rev-vdW-DF2 predicts that the reaction MoO(PhEt)* → Mo(PhEt)* + O* on Mo(321) (PhEt: ethylbenzene) has a d(Mo–O) at the transition state for the bond being cleaved of 3.13 Å, an absolute value of the transition-state imaginary frequency, frozen slab of 164 cm^-1, a Q_ads^TS (Bader, net) of -1.98 e and a ZPE difference between transition state and initial state of -0.01 eV.